DFT results

Task: estimate the r²SCAN+rVV10 result for In11C20F17 (P1).
Answer: density 4.31 g/cm³, energy above competing phases 25 meV/atom, cohesive energy 5.45 eV/atom and states at Fermi level 0.00 per eV per atom